| Compound | Space group | Method | Electronic density of states near the Fermi level (within about 0.2 eV) [states/eV per atom] | Average Fermi velocity [10⁵ m/s] |
|---|---|---|---|---|
| Hf2MgZn | P4mm, no. 99 | HSE06 | 0.426 | 5.759 |